{"formula": "2H-AlN", "case": "P substitutional on Al, total spin moment of 0 μB in the +2 charge state and 1 μB in the +1 charge state", "xc": "HISS", "remark": "one charge is never the lowest (negative U); such values missed their lab check", "vertical photoionization energy (electron release from charge +1) [eV]": 3.32, "vertical emission energy if radiative (hole capture at charge +1) [eV]": 3.30}
{"formula": "baddeleyite-type HfO₂", "case": "complex formed by a Si substitutional on Hf and a Si substitutional on Hf, total spin moment of 1 μB in the -1 charge state and 0 μB in the -2 charge state", "xc": "DD-r²SCAN", "remark": "one charge is never the lowest (negative U); such values missed their lab check", "vertical photoionization energy (electron release from charge -2) [eV]": 2.54}
{"formula": "HfZrO4", "sg": "Pc", "case": "C on O's site, on the O site with 1 Hf + 2 Zr neighbours at a mean 2.11 Å, net spin 0 μB at charge 0 and 1 μB at charge -1, in a metastable form at charge -1", "xc": "DFT-HSE06", "remark": "one charge is never the lowest (negative U); a lower electronic state was found; such energies were too low in their lab check", "vertical photoionization energy (electron release from charge -1) [eV]": 3.94}
{"formula": "diamond-cubic Ge", "sg": "Fd-3m", "case": "Si on Ge's site next to interstitial H, net spin 0 μB at charge +1 and 1 μB at charge 0", "xc": "DD-r²SCAN", "remark": "one charge is never the lowest (negative U); such values missed their lab check", "vertical photoionization energy (electron release from charge 0) [eV]": 0.19, "vertical emission energy if radiative (hole capture at charge 0) [eV]": 0.52}
{"formula": "zinc-blende GaP", "case": "Pd substitutional on Ga, total spin moment of 1 μB in the -2 charge state and 0 μB in the -3 charge state", "xc": "HISS", "remark": "such values missed their lab check", "vertical photoionization energy (electron release from charge -3) [eV]": 0.39, "vertical emission energy if radiative (hole capture at charge -3) [eV]": 2.16, "vertical photoionization energy (hole release from charge -2) [eV]": 2.53}
{"formula": "c-Si", "case": "complex formed by Se at a substitutional site and F at an interstitial site, total spin moment of 0 μB in the +1 charge state and 1 μB in the 0 charge state", "xc": "DFT-r2SCAN", "remark": "it has rearranged away from the named sites; depends on the cell's size; such energies were too low in their lab check", "vertical photoionization energy (electron release from charge 0) [eV]": 0.06, "vertical emission energy if radiative (hole capture at charge 0) [eV]": 0.71, "vertical photoionization energy (hole release from charge +1) [eV]": 0.74}
{"formula": "A-type La₂O₃", "case": "Sc substitutional on La, total spin moment of 1 μB in the +1 charge state and 0 μB in the 0 charge state", "xc": "HISS", "remark": "the host also self-traps holes; such values missed their lab check", "vertical photoionization energy (hole release from charge +1) [eV]": 2.31}
{"formula": "Cu2O", "sg": "Pn-3m", "case": "Cl on O's site, net spin 0 μB at charge +1 and 1 μB at charge 0", "xc": "HISS", "remark": "it has rearranged away from the named sites; one charge is never the lowest (negative U); such values missed their lab check", "vertical photoionization energy (electron release from charge 0) [eV]": 2.05, "vertical emission energy if radiative (hole capture at charge 0) [eV]": 0.80}
{"formula": "rutile O₂Ti", "case": "Ir substitutional on Ti, total spin moment of 0 μB in the -1 charge state and 1 μB in the -2 charge state", "xc": "DD-r²SCAN", "remark": "depends on the cell's size; such values missed their lab check", "vertical photoionization energy (electron release from charge -2) [eV]": 1.16}
{"formula": "wurtzite GaN", "sg": "P63mc", "case": "F on N's site next to Sc on Ga's site, net spin 0 μB at charge +2 and 1 μB at charge +1", "xc": "DFT-r2SCAN", "remark": "one charge is never the lowest (negative U); such energies were too low in their lab check", "vertical photoionization energy (electron release from charge +1) [eV]": 1.67, "vertical emission energy if radiative (hole capture at charge +1) [eV]": 0.69}
{"formula": "bixbyite In₂O₃", "sg": "Ia3̄, #206", "case": "complex formed by a Hf substitutional on In and a missing O atom, In site with O coordination number 6 and average bond distance 2.19 Å, supercell moment 1 μB for charge +2, 0 μB for charge +1", "xc": "DD-r²SCAN", "remark": "the pair isn't bound at some charges; such values missed their lab check", "vertical photoionization energy (electron release from charge +1) [eV]": 1.47}